formula	case	theory	shortest Ti–O(phosphoryl) bond length [angstrom]	longest Ti–O(phosphoryl) distance [angstrom]	length of the shortest Ti–OH bond [angstrom]	longest Ti–O(hydroxo) distance [angstrom]	d(Ti–OH2) [angstrom]
[Ti(H₂PO₄)₂(OH)₃(H₂O)]- in aqueous media	octahedral, singlet, ligand bound by 2 phosphoryl O, protonated at phosphoryl O ×4; ligand, in any protonation state: phosphate	B3LYP-D4/C-PCM with no outer waters	2.033	2.075	1.833	1.915	2.207